Computed values

| Crystal | Space group | System | Method | Remark | Result |
|---|---|---|---|---|---|
| hexagonal La$_2$O$_3$ | - | Na on the La site ($\mathrm{Na_{La}}$) | DD-RSH-CAM | this charge state isn't settled | distance from the Na atom to its nearest neighbour, O (charge +1) 2.21 Å; displacement of the Na atom from the lattice site (charge +1) 0.53 Å; distance from the Na atom to its nearest neighbour, O (charge 0) 2.26 Å; displacement of the Na atom from the lattice site (charge 0) 0.36 Å; distance from the Na atom to its nearest neighbour, O (charge -2) 2.33 Å; displacement of the Na atom from the lattice site (charge -2) 0.17 Å |
| β-Si3N4 | P63/m | Hg on Si's site, in its lowest form at each charge | DD-r2SCAN | the supercell may bias an open shell's anisotropy; not checked against measurements | lowest principal value of the elastic dipole (positive if it expands the crystal) (charge -1, Fermi level at the valence band top) 17.0 eV; middle principal value of the elastic dipole (positive if it expands the crystal) (charge -1, Fermi level at the valence band top) 29.8 eV; highest principal value of the elastic dipole (positive if it expands the crystal) (charge -1, Fermi level at the valence band top) 30.4 eV |
| an isolated pair of neutral C and S atoms | - | lowest electronic state found, head-on collision, by centre-of-mass energy | scalar-relativistic LDA | not checked against measurements; the basis may hold a barely bound electron too tightly | distance of closest approach (at 3000 eV) 0.1726 Å |
| single Cu adatom on a coherently strained Al bilayer on a substrate of Ru(0001) | - | - | r2SCAN+rVV10 | the adatom is metastable, as it's lower once it enters or rearranges the surface; probably depends on the cell's size; the added element's arrangement is assumed | energy change on exchange with a surface atom -2.791 eV |
| elementary step Ta(NH$_2$)I* → Ta(NH$_2$)* + I* on the N-terminated (10-11) surface of ε-phase TaN | - | - | r2SCAN+rVV10//rev-vdW-DF2 | the same calculation in rev-vdW-DF2 missed its lab check | activation barrier from the adsorbed reactant 0.19 eV |
| Hf$_{0.5}$Zr$_{0.5}$O$_2$ in the tetragonal P42/nmc phase | - | epitaxial constraint: polar phase (001), biaxial strain -3%, orientation of lowest energy for this phase, 1 SQS, Hf$_{16}$Zr$_{16}$O$_{64}$ | DFT-PBEsol | the same calculation in r2SCAN+rVV10 missed its lab check | mean static permittivity (at fixed strain) 46.7; static permittivity normal to the film (at fixed strain, with its fourfold axis along the film's normal) 18.4; lowest principal static permittivity (at fixed strain) 18.4; middle principal static permittivity (at fixed strain) 53.2; highest principal static permittivity (at fixed strain) 68.4 |
| reaction CH2N(CH2)CHCH* → CH2NCH2* + C2H2* on δ-Ni2Si(100) | - | - | non-spin-polarized r2SCAN+rVV10//rev-vdW-DF2 in VASP | the same calculation in rev-vdW-DF2 missed its lab check; these minima needn't be the lowest | forward barrier from the local minimum just before the transition state 1.053 eV; reverse barrier from the local minimum just after the transition state 0.994 eV |
| bare α-Al2O3(0001) | - | surface Al atom (bonded to 6 O; 1.0 Å below the surface's top heavy atom; one of 7 alike) | PBEsol ΔSCF on r2SCAN+rVV10 geometries | - | core-level Al 2p3/2 binding-energy shift (relative to the substrate's own line) -0.47 eV |
| the reaction RuO2* → RuO* + O* on Al-terminated RuAl(100) | - | - | r2SCAN+rVV10//rev-vdW-DF2 | this method puts whole depositions too far uphill | reaction energy (each species adsorbed separately) 0.44 eV |
| the gas-phase dissociation SnH2(NCMe)⁻ (in loosely held pieces) → SnH2⁻ + MeCN | - | NCMe: acetonitrile | ωB97M-V//ωB97X-D3(BJ) | not checked against measurements | dissociation energy at 0 K 0.47 eV |
| a-InGaZnO (In:Ga:Zn = 2:1:1) | - | O vacancy (charge +1; the missing O was bonded to 1 In, 1 Ga and 1 Zn; nearest metals Zn at 1.7 Å, Ga at 2.0 Å, In at 2.2 Å, Ga at 2.8 Å and Zn at 3.5 Å) | DFT-r2SCAN | not checked against measurements; a learned potential made the glass; it may ionize in a larger cell; this form is never the stable one in HSE06 | standard deviation of the whole ESR pattern from In, Ga and H hyperfine splittings 50.3 mT; standard deviation of the whole ESR pattern from In, Ga and H hyperfine splittings (without the nucleus that adds most) 12.9 mT; participation ratio of the spin (as a share of a cell of about 170 atoms) 0.058 |
| homogeneous gas-phase protolytic reaction between ZrCl$_4$ and N$_2$H$_4$ producing Zr(NH$_2$NH)Cl$_3$ and HCl | - | - | PW6B95-D3(BJ)//ωB97X-D3(BJ) | the same calculation in ωB97M-V missed its lab check on activation energies; the saddle lies below the separated products | activation enthalpy at 298 K (from separated reactants, singlet path) 15.8 kJ/mol |
| gas-phase reaction NBr3 → NBr2 + Br | - | - | PBE0-D3(BJ) | not checked against measurements | bond dissociation enthalpy at 298 K 105.2 kJ/mol; reaction entropy at 298 K and 1 bar 138 J/(mol K) |
| 4H-SiC | P63mc | Cu on Si's site, on the hexagonal site of Si, net spin 3 μB at charge 0 and 2 μB at charge -1 | DD-r2SCAN | - | mass-weighted displacement ΔQ between the charge states (0/-1) 0.79 amu^½ Å; largest displacement of an atom between the charge states (0/-1) 0.06 Å |
| InGaZnO$_4$ in a low-density amorphous state at 5.24 g/cm³ | - | In atom (bonded to 5 O; 3.49 Å from the defect) at an O vacancy holding two H (charge +2; as one H on metal and a hydroxyl; the missing O was bonded to 2 Ga and 1 Zn; nearest metals Ga at 1.9 Å, Ga at 1.9 Å, Zn at 2.6 Å, In at 3.6 Å and Ga at 3.8 Å) | LAK on r2SCAN geometries | such values missed their lab check, which had only other elements; a learned potential made the glass | quadrupole coupling C_Q of ¹¹⁵In -245 MHz |
| electron-impact ion-pair formation from gas-phase TiO(OH) giving Ti(OH)⁺ and O⁻ | - | - | PBE0-D3(BJ)//ωB97X-D3(BJ) | not checked against measurements; an electronic state is unsure | thermochemical threshold energy at 0 K 11.74 eV |